[r²SCAN+rVV10] TMS-functionalized α-cristobalite SiO₂(101) with 2.4 O-TMS and 2.4 OH per nm², Mo atom (in a molecule with no bond to the surface; bonded to 4 N) of intact adsorbed Mo(NtBu)2(NMe2)2, 0.61 nm⁻² coverage (remark: one of several forms of this termination): d_min(Mo–N) = 1.76 Å, distance from Mo to its farthest bonded N neighbor = 1.97 Å, vertical offset Δz from the highest non-H atom of the pre-adsorption surface = 1.8 Å